- VMnCuS4 (Imma, No. 74): r2SCAN vibrational free energy (50 K) 42 meV/atom, vibrational free energy (100 K) 39 meV/atom, vibrational free energy (200 K) 26 meV/atom, vibrational free energy (298 K) 3 meV/atom, vibrational free energy (600 K) -108 meV/atom, vibrational free energy (1000 K) -315 meV/atom
- InScMgS4 (Imma, No. 74): r2SCAN vibrational free energy (50 K) 40 meV/atom, vibrational free energy (100 K) 37 meV/atom, vibrational free energy (200 K) 23 meV/atom, vibrational free energy (298 K) -2 meV/atom, vibrational free energy (600 K) -118 meV/atom, vibrational free energy (1000 K) -331 meV/atom
- Y2MgZrO6 (P21/c): r2SCAN vibrational free energy (50 K) 63 meV/atom, vibrational free energy (100 K) 62 meV/atom, vibrational free energy (200 K) 53 meV/atom, vibrational free energy (298 K) 37 meV/atom, vibrational free energy (600 K) -49 meV/atom, vibrational free energy (1000 K) -220 meV/atom
- MnHfSi (Pnma, No. 62): r2SCAN vibrational free energy (50 K) 42 meV/atom, vibrational free energy (100 K) 40 meV/atom, vibrational free energy (200 K) 26 meV/atom, vibrational free energy (298 K) 2 meV/atom, vibrational free energy (600 K) -111 meV/atom, vibrational free energy (1000 K) -319 meV/atom
- Mn2SnS6 (C2/m): r²SCAN+rVV10 vibrational free energy (50 K) 43 meV/atom, vibrational free energy (100 K) 41 meV/atom, vibrational free energy (200 K) 28 meV/atom, vibrational free energy (298 K) 6 meV/atom, vibrational free energy (600 K) -104 meV/atom, vibrational free energy (1000 K) -307 meV/atom
- HoMn6Sn6 (P6/mmm): r2SCAN vibrational free energy (50 K) 25 meV/atom, vibrational free energy (100 K) 20 meV/atom, vibrational free energy (200 K) -3 meV/atom, vibrational free energy (298 K) -37 meV/atom, vibrational free energy (600 K) -185 meV/atom, vibrational free energy (1000 K) -441 meV/atom
- Ba6PdS5 (C2/m): r²SCAN+rVV10 vibrational free energy (50 K) 22 meV/atom, vibrational free energy (100 K) 15 meV/atom, vibrational free energy (200 K) -11 meV/atom, vibrational free energy (298 K) -49 meV/atom, vibrational free energy (600 K) -208 meV/atom, vibrational free energy (1000 K) -480 meV/atom
- calcite-type AlBO3: r2SCAN vibrational free energy (50 K) 115 meV/atom, vibrational free energy (100 K) 114 meV/atom, vibrational free energy (200 K) 112 meV/atom, vibrational free energy (298 K) 105 meV/atom, vibrational free energy (600 K) 56 meV/atom, vibrational free energy (1000 K) -56 meV/atom